Within r2SCAN (on a learned potential's structures, which DFT didn't relax again where its forces were small, with any size correction from that potential's own relaxations), Ag2MgO2 (P41212) (ion: Ag, by: vacancy, directions: 3) is found to have a silver vacancy migration energy for three-dimensional diffusion of 0.42 eV.